Calculated properties

[PBEsol on HSE06 geometries] 3C-SiC (space group F-43m), C on Si's site next to a vacancy of Si, 3C polytype, charge -1, spin 3/2, about Cs symmetry, nucleus: Si with 4 C at 1.83 to 1.94 Å, 3.51 Å from the atom with the most spin, mean of 2 alike: spin density integrated over the atom's Voronoi cell = 0.012 electrons
[LC-ωPBE-D3(BJ)/SMD//B3LYP-D4 with no outer waters] aqueous conversion of [TiO(C4H6O5)(H2O)4]²⁺ (distorted octahedral, singlet, ligand bound by 1 carboxyl O, protonated at alcohol O and carboxyl O ×2) to [Ti(C4H4O5)(H2O)4]²⁺ (octahedral, singlet, ligand bound by 1 alcohol O and 1 carboxyl O, protonated at carboxyl O), balanced by liquid water; ligand, in any protonation state: L-malate (remark: not checked against measurements): standard Gibbs free energy change at 25 °C = -4.3 kJ mol⁻¹